Calculated properties

- amorphous oxide of Ga and Zn in the atomic ratio 2:1, Ga atom (bonded to 4 O at 1.80 to 1.91 Å), defect-free, melt-quenched sample 2: r2SCAN with semicore states (remark: such values missed their lab check; a learned potential made the glass) ⁷¹Ga quadrupole coupling C_Q (eQV_zz/h) -16.7 MHz
- Σ5 (210)[001] symmetric tilt grain boundary in bcc Nb: DFT-r2SCAN site-to-nucleus distance of the largest interstitial site 2.18 Å
- Ru (ruthenium metal) [P6$_{3}$/mmc], free-standing [10-10] nanowire (d = 0.47 nm), 6 atoms per unit cell: DFT-r2SCAN (remark: magnetic here, unlike the bulk, perhaps spuriously; another spin state competes; a lower magnetic state may have been missed) g(E$_{F}$), electronic density of states per atom at the Fermi level 0.994 states/(eV atom)
- gallium-doped silicon (Fd-3m) with a substitutional dopant concentration of 7.7×10²⁰ cm⁻³ (1.56 at.%), periodically repeated neutral dopants, lattice constants fixed at the undoped r2SCAN values, no SOC: HSE06 on r2SCAN geometries (remark: not checked against measurements) E$_{VBM}$ − E$_{F}$ (pristine host, rigid bands, equal hole concentration) 0.254 eV, DOS at the Fermi level in the rigid-band approximation (undoped host, same hole density) 4.7e+21 per eV per cm³